Compound, Symmetry, Theory, Cu NQCC (absolute value) [MHz], Highest-frequency Cu NQR line [MHz], EFG V_zz (Zn) [×10²¹ V/m²], η_Q(Zn), Zn NQCC (absolute value) [MHz], Highest-frequency Zn NQR line [MHz]
NiCuZn₂, P4/mmm, DFT (r2SCAN), 17.7, 8.86, 2.11, 0.12, 6.23, 1.86